Simulation summary

With CHGNet 0.3.0 (machine-learned potential), we obtain for hcp Cd ((10-10) plane strained biaxially by -3%) (remark: without LO-TO splitting) an ω_max(Γ) of 52 1/cm. With PET-OMAD-S (machine-learned potential), we obtain for Pb2Ti4O9F2 (C2/m) an average volume per atom of 12.3 A^3/atom. With PBE+D3(BJ), we obtain for CdI2-type SnSe2 a lowest zone-center optical phonon frequency (negative if imaginary) of 123.3 1/cm. Calculations on Hg3Ag7HfCa (No. 6) with PBEsol yield a volumetric mass density of 11.48 g/cm3, an average nearest-neighbor distance ⟨dNN⟩ of 2.882 Å, a unit-cell parameter a of 5.174 Å, a b lattice parameter of 4.810 Å, a c of 9.155 Å and a conventional unit-cell parameter β of 90.38 deg. With rev-vdW-DF2, we obtain for an ultrathin sheet of ordered W0.5Mo0.5O3 (+0.5% uniaxial strain along the shortest lattice vector) (remark: doubtful) an E_vac − E_VBM of 8.18 eV. With EAM (force field), we obtain for PtNi5 (C2/m) (remark: without LO-TO splitting) an ω_max(Γ) of 304 1/cm. Calculations on CrAgO2 (No. 12) with LDA+U yield a total magnetic moment per atom of 0.00 μB/atom. With PBE, we obtain for an ultrathin sheet of Bi3SbS3Te3 (biaxial in-plane strain ε = -1%) a computed minimum direct band gap of 1.057 eV.